| crystal | case | theory | mean length of its Ru-Ru bonds to the surface (before the kick) [Å] | mean length of its Cl-Ru bonds to the surface (before the kick) [Å] | Ru-Cl bond length within the group (before the kick) [Å] | total Bader charge of the group (before the kick) [e] | Bader charge of the kicked Ru (before the kick) [e] | mean Bader charge of the Ru bonded to it (before the kick) [e] |
|---|---|---|---|---|---|---|---|---|
| (0001) surface of ruthenium, initially bare, with 4.0 chlorine atoms added per square nanometer | recoil ejection of RuCl from the surface, kick along the outward normal to the group fragment of 1 Ru and 1 Cl as a whole with ligands that it shared with its neighbours, which has 9 Ru-Ru and 2 Cl-Ru bonds to the surface and whose Ru lies 1.95 Å below the highest atom, 0.76 nm² cell at 0 K | DFT (r2SCAN) | 2.66 | 2.48 | 2.50 | -0.37 | 0.09 | 0.06 |